Calculated properties

formula  symmetry  case  functional  adsorption energy of H by r2SCAN [eV]  adsorption energy of Cl by r2SCAN [eV]  adsorption energy of H less that of Cl by r2SCAN [eV]
Ni4GeAs  P2_1/m  (100) surface plane, slab: large  r2SCAN  0.09  -0.87  0.95